Crystal & Symmetry & Case & Theory & Remark & Electron work function [eV] \\
\hline
Ti-Co-Al compound TiCoAl & P6₃/mmc & (101̄0) surface, thickness t = 10.8 Å & r2SCAN & - & 3.39 \\
Y-Co-Ni compound Y₃Co₂Ni & P4/mmm & (110) surface, thickness t = 7.0 Å & r2SCAN & - & 3.62 \\
ScZrN2 & P4/mmm & (110) surface, 6.8 Å film & LDA & - & 2.70 \\
Ru-In compound RuIn₃ & - & (100)-cut slab, with a thickness of about 10 Å & HISS & doubtful: the cells may be in different spin or electronic states, so their differences needn't come from the stated change & 3.97 \\